Calculated properties

compound, case, functional, remark, Pt–B nearest-neighbour bond length for charge +1 [Å], Pt–B nearest-neighbour bond length for charge 0 [Å], Pt–N nearest-neighbour bond length for charge -1 [Å]
c-BN, interstitial platinum, DD-RSH-CAM, the guest may have taken a host atom's site, 1.89, 1.86, 1.90